Simulation summary

crystal	case	method	d_avg of the bonds involved in the stretching mode [Å]
α-cristobalite SiO2(101) slab bearing 4.9 single silanols (≡Si-OH) per square nanometer of surface	band of the O-H stretch of weakly hydrogen-bonded OH bonded to Si (one mode per cell) at the reacting site before the step O-SiH3* + H2O → O-SiH2(OH)* + H2 (earlier: SiH3(NiPr2) binds at O-H and loses NiPr2 as HNiPr2), in-plane cell area of 1.6 nm²	PBEsol	0.979